elementary step SiH$_3$CH$_3$* → SiH$_2$CH$_3$* + H* on Mo$_3$Si(110) (Si termination) with CH$_3$ pre-adsorbed at 7.4 per nm², 1.35 nm² cell by rev-vdW-DF2 (remark: this method missed its lab check on clean surfaces' barriers; the layer rearranges into a lower form than its reference; the layer has a lower arrangement that the search missed; the layer rearranges into a higher form than its reference, and a lower one may exist) => reverse activation barrier from the separately adsorbed products 0.65 eV